Computed values

According to r2SCAN + Boltzmann transport with a constant mean free path, CsHgBr3 (space group Pm-3m) (geometry optimized at the r²SCAN level) (remark: this method missed its lab check; without dispersion, so weakly bound layers or chains may lie too far apart; the mean Hall coefficient's sign depends on the scattering that is assumed) has an ordinary weak-field Hall coefficient at 295 K (negative if electron-like) of 73.0 ×10⁻¹⁰ m³/C. At the LAK + Boltzmann transport with a constant relaxation time level, BaRh3Pb6 (space group Cmcm) (r²SCAN meta-GGA geometry, axes labelled b, a, c from longest to shortest) (remark: the same calculation in r2SCAN missed its lab check on Hall coefficients for a constant mean free path; the mean Hall coefficient's sign depends on the scattering that is assumed; so anisotropic that a polycrystal's value can lie far from the mean) shows an ordinary weak-field Hall coefficient at 295 K (negative if electron-like) (field along a) of 3.08 ×10⁻¹⁰ m³/C, an ordinary weak-field Hall coefficient at 295 K (negative if electron-like) (field along b) of 4.50 ×10⁻¹⁰ m³/C, an ordinary weak-field Hall coefficient at 295 K (negative if electron-like) (field along c) of 1.90 ×10⁻¹⁰ m³/C and an ordinary weak-field Hall coefficient at 295 K (negative if electron-like) (averaged over directions) of 3.16 ×10⁻¹⁰ m³/C. At the HSE06 + Boltzmann transport with a constant mean free path level, Pd5HgP (space group P4/mmm) (geometry optimized at the r²SCAN level) (remark: the same calculation in r2SCAN missed its lab check; the mean Hall coefficient's sign depends on the scattering that is assumed) shows an ordinary weak-field Hall coefficient at 295 K (negative if electron-like) (field along a) of 2.64 ×10⁻¹⁰ m³/C, an ordinary weak-field Hall coefficient at 295 K (negative if electron-like) (field along c) of 1.03 ×10⁻¹⁰ m³/C and an ordinary weak-field Hall coefficient at 295 K (negative if electron-like) (averaged over directions) of 2.10 ×10⁻¹⁰ m³/C. At the HSE06 + Boltzmann transport with a constant mean free path level, rock-salt SnP (space group Fm-3m) (r2SCAN structure) (remark: the same calculation in r2SCAN missed its lab check) shows an ordinary weak-field Hall coefficient at 295 K (negative if electron-like) of -2.37 ×10⁻¹⁰ m³/C. According to PBEsol + Boltzmann transport with electron-phonon scattering, Hf2Ag (space group I4/mmm) (remark: the same calculation in r2SCAN missed its lab check on Hall coefficients for a constant mean free path) has an ordinary weak-field Hall coefficient at 295 K (negative if electron-like) (field along a) of 8.68 ×10⁻¹⁰ m³/C, an ordinary weak-field Hall coefficient at 295 K (negative if electron-like) (field along c) of 3.27 ×10⁻¹⁰ m³/C, an ordinary weak-field Hall coefficient at 295 K (negative if electron-like) (averaged over directions) of 6.87 ×10⁻¹⁰ m³/C and a phonon-limited Hall mobility at 295 K (from the means over directions) of 37 cm²/(V s). According to HSE06 + Boltzmann transport with a constant mean free path, Ni2NbAl (space group Fm-3m) (geometry optimized at the r²SCAN level) (remark: the same calculation in r2SCAN missed its lab check; the lattice has imaginary phonons at 295 K in one or more functionals) has an ordinary weak-field Hall coefficient at 295 K (negative if electron-like) of 3.44 ×10⁻¹⁰ m³/C. According to PBEsol + Boltzmann transport with a constant mean free path, Zr3AlN (space group Cmcm) (r2SCAN structure, axes a < c < b) (remark: the same calculation in r2SCAN missed its lab check; so anisotropic that a polycrystal's value can lie far from the mean) has an ordinary weak-field Hall coefficient at 295 K (negative if electron-like) (field along a) of 10.2 ×10⁻¹⁰ m³/C, an ordinary weak-field Hall coefficient at 295 K (negative if electron-like) (field along b) of 0.965 ×10⁻¹⁰ m³/C, an ordinary weak-field Hall coefficient at 295 K (negative if electron-like) (field along c) of -3.20 ×10⁻¹⁰ m³/C and an ordinary weak-field Hall coefficient at 295 K (negative if electron-like) (averaged over directions) of 2.64 ×10⁻¹⁰ m³/C. At the HSE06 + Boltzmann transport with a constant mean free path level, TaNiAs (space group Pnma) (r²SCAN geometry, b < a < c setting) (remark: the same calculation in r2SCAN missed its lab check; a component's sign depends on the scattering that is assumed) shows an ordinary weak-field Hall coefficient at 295 K (negative if electron-like) (field along a) of 32.2 ×10⁻¹⁰ m³/C, an ordinary weak-field Hall coefficient at 295 K (negative if electron-like) (field along b) of 64.4 ×10⁻¹⁰ m³/C, an ordinary weak-field Hall coefficient at 295 K (negative if electron-like) (field along c) of 0.904 ×10⁻¹⁰ m³/C and an ordinary weak-field Hall coefficient at 295 K (negative if electron-like) (averaged over directions) of 32.5 ×10⁻¹⁰ m³/C.